{"formula": "LiAcTh₂N₄", "sg": "Cmcm", "xc": "DFT (r2SCAN)", "mean net atomic charge of Li from Bader analysis [e]": 0.85, "mean net atomic charge of Ac from Bader analysis [e]": 2.00, "mean net atomic charge of Th from Bader analysis [e]": 2.35, "mean net atomic charge of N from Bader analysis [e]": -1.88}
{"formula": "Rb2KBP2", "sg": "C2/c", "xc": "r2SCAN+rVV10", "theoretical minimum direct energy gap [eV]": 2.04}
{"formula": "Hf4CoZn3", "sg": "P4/mmm", "xc": "DFT (r2SCAN)", "net magnetization [μB per atom]": 0.2}
{"formula": "Sr₂YPt₄Ge₃", "sg": "P-4m2", "xc": "DFT (r2SCAN)", "imaginary dielectric function ε2 (interband only) at 0.5 eV": 76, "imaginary dielectric function ε2 (interband only) at 0.75 eV": 38, "imaginary dielectric function ε2 (interband only) at 1 eV": 30, "imaginary dielectric function ε2 (interband only) at 1.25 eV": 21, "imaginary dielectric function ε2 (interband only) at 1.5 eV": 19, "imaginary dielectric function ε2 (interband only) at 2 eV": 9.7}
{"formula": "Yb₆NpO₁₂", "sg": "R-3", "xc": "DFT (r2SCAN)", "dNN(Np–O) [Å]": 2.06, "dNN(Yb–O) [Å]": 2.17}
{"formula": "D022 TaPd3", "sg": "I4/mmm", "xc": "DFT (r2SCAN)", "remark": "metallic, and in good metals electrons carry most of the heat", "electron thermal conductivity ke at room temperature (WF law) [W/m·K]": 74, "bulk-to-shear modulus ratio": 2.50, "longitudinal sound velocity [km/s]": 5.09, "transverse speed of sound [km/s]": 2.60, "vm [km/s]": 2.91, "θ_Debye [K]": 350, "minimum lattice thermal conductivity [W/m·K]": 0.93}
{"formula": "ScMgCo₄B₄", "sg": "P4/mmm", "xc": "DFT (r2SCAN)", "mean atoms-in-molecules (AIM) basin volume for Sc [Å^3]": 9.3, "mean atoms-in-molecules (AIM) basin volume for Mg [Å^3]": 5.0, "mean atoms-in-molecules (AIM) basin volume for Co [Å^3]": 11.3, "mean atoms-in-molecules (AIM) basin volume for B [Å^3]": 9.8}
{"formula": "Na3Li2AtO6", "sg": "C2/m", "xc": "DFT (r2SCAN)", "electron effective mass mn* (density of states) [mₑ]": 0.67, "electron effective density of states (Nc) at room temperature [per cm³]": 1.4e+19, "splitting between the lowest and second-lowest conduction bands [eV]": 4.76, "hole effective mass [mₑ]": 4.9, "effective hole mass for density of states calculations [mₑ]": 12, "effective density of states in the valence band at room temperature [per cm³]": 1e+21}
{"formula": "C₁₂H₁₈N₈O₆", "sg": "P-1", "xc": "r2SCAN+rVV10", "energy above the hull (EAH) [meV atom⁻¹]": 352, "cohesive energy of the solid [eV/atom]": 4.52, "density [g/cm³]": 1.62}
{"formula": "Ni2ZnAl2", "sg": "P4/mbm", "xc": "DFT (r2SCAN)", "ρλ along the worst axis [×10⁻¹⁶ Ω m²]": 17.4}
{"formula": "Na2In2IrO6", "sg": "C2/m", "xc": "DFT (r2SCAN)", "net magnetization [μB per atom]": 0.1}
{"formula": "LaScRuGe₂", "sg": "I-4m2", "xc": "DFT (r2SCAN)", "remark": "metallic, and in good metals electrons carry most of the heat", "bulk-to-shear modulus ratio": 2.20, "longitudinal sound velocity [km/s]": 4.92, "transverse speed of sound [km/s]": 2.62, "vm [km/s]": 2.93, "θ_Debye [K]": 319, "minimum lattice thermal conductivity [W/m·K]": 0.76}
{"formula": "TmCoGa₅", "sg": "P4/mmm", "xc": "DFT (r2SCAN)", "L*": 78, "CIELAB a*": 1, "b* coordinate in CIELAB colour space": -8, "chroma (C*ab)": 8}
{"formula": "TlTi₂F₇", "sg": "Cmmm", "xc": "r2SCAN+U", "electron occupation of the 2p subshell per fluorine atom": 5.6, "mean energy of the filled fluorine 2p states measured from the valence band edge [eV]": -5.61}
{"formula": "LaPd₄Bi₄", "sg": "I4/m", "xc": "r2SCAN+rVV10", "stiffness matrix element C11 [GPa]": 86.1, "stiffness matrix element C12 [GPa]": 46.0, "stiffness matrix element C13 [GPa]": 61.0, "stiffness matrix element C33 [GPa]": 116, "stiffness matrix element C44 [GPa]": 18.6, "stiffness matrix element C66 [GPa]": 28.4}
{"formula": "C₂₂H₂₄N₄O₄Zn", "sg": "P-1", "xc": "r2SCAN+rVV10", "dE_g/dP [meV/GPa]": -94.4, "theoretical ∂Eg/∂(ln V) [eV]": 1.06, "theoretical volume deformation potential of the minimum direct band gap [eV]": 0.94, "bulk modulus [GPa]": 11.3}
{"formula": "Hf₂TaRh₅", "sg": "Pbam", "xc": "DFT (r2SCAN)", "reflectance at a wavelength of 450 nm [%]": 49, "reflectance at a wavelength of 550 nm [%]": 50, "reflectance at a wavelength of 633 nm [%]": 53, "reflectance at a wavelength of 650 nm [%]": 53}
{"formula": "Nb5PdPt4", "sg": "P4/mmm", "xc": "DFT (r2SCAN)", "ρλ along the worst axis [×10⁻¹⁶ Ω m²]": 12.5}
{"formula": "TbB12", "sg": "Fm-3m", "xc": "DFT (r2SCAN)", "bare Drude plasma energy [eV]": 5.40, "energy of the lowest plasmon mode [eV]": 1.55, "transparency window width above the plasmon energy [eV]": 0.00, "fraction of incident sunlight absorbed by an opaque specimen [%]": 52, "visible light transmission (VLT) through a 10 nm film [%]": 46, "⟨ε2^inter⟩ (800–2500 nm)": 4.5}
{"formula": "CuGeF₆", "sg": "P2₁/c", "xc": "DFT (r2SCAN)", "energy above the hull (EAH) [meV atom⁻¹]": 11, "cohesive energy of the solid [eV/atom]": 3.96, "density [g/cm³]": 4.56}
{"formula": "Fe3Pt2", "sg": "P4/mmm", "xc": "DFT (r2SCAN)", "mean net atomic charge of Fe from Bader analysis [e]": 0.53, "mean net atomic charge of Pt from Bader analysis [e]": -0.79}
{"formula": "LiPuO₂(PO₄)", "sg": "P-1", "xc": "r2SCAN+U", "Vzz(Li) [×10²¹ V/m²]": 0.15, "EFG asymmetry (Li)": 0.52, "absolute value of the nuclear quadrupole coupling constant of lithium [MHz]": 0.146, "position of the highest-frequency peak in the lithium NQR spectrum [MHz]": 0.076, "Vzz(P) [×10²¹ V/m²]": 0.43, "EFG asymmetry (P)": 0.89}
{"formula": "CaSc₄In₅", "sg": "P4/mmm", "xc": "DFT (r2SCAN)", "electron occupation of the 3d subshell per scandium atom": 1.9, "Sc 3d-band center vs. EF (occupied states) [eV]": -1.69, "electron occupation of the 5s subshell per indium atom": 1.3, "In 5s-band center vs. EF (occupied states) [eV]": -5.95, "electron occupation of the 5p subshell per indium atom": 2.5, "In 5p-band center vs. EF (occupied states) [eV]": -2.52}
{"formula": "Ba4PbSe5", "sg": "I4", "xc": "r2SCAN+rVV10", "in-plane (ab) electron effective mass [mₑ]": 0.47, "electron effective mass along c [mₑ]": 0.45}